Calculated properties

Within r2SCAN+rVV10, wurtzite Al0.83Sc0.17N with In on 16.7% of the cation sites (stress-free, one quasi-random Al32Sc8In8N48 cell) is found to have a V per cation of 23.43 Å3, a c/a lattice parameter ratio of 1.586 and a ⟨u⟩ of 0.3846. the dipolar dissociation (DD) channel e⁻ + WH2Cl3 → H⁻ + [WHCl3]⁺ + e⁻ (gas phase) was studied in CCSD(T)//ωB97X-D3(BJ) (remark: not checked against measurements; a structure keeps a stray imaginary mode), where its thermochemical threshold at 0 K equals 9.71 eV. Within r²SCAN, an In atom (bonded to 6 O; 3.80 Å from the defect) at an O vacancy (charge 0; the missing O was bonded to 2 Ga and 1 Zn; nearest metals Ga at 1.3 Å, Ga at 1.3 Å, Zn at 3.0 Å, Zn at 3.0 Å and Zn at 3.5 Å) in a-InGaZnO (In:Ga:Zn = 1:3:6) (remark: such values missed their lab check, which had only other elements; a learned potential made the glass; includes a lasting rearrangement of the glass) is found to have a ¹¹⁵In C_Q of -232 MHz and a η (EFG) of 0.34. benzotriazole adsorbed on α-quartz SiO2(0001) with 9.7 geminal silanols per nm² (coverage 0.70 per nm², intact) was studied in RPBE-D3//r2SCAN+rVV10 (remark: the same calculation in r2SCAN+rVV10 missed its lab check), where its E_ads (negative for stable adsorption) equals -0.65 eV.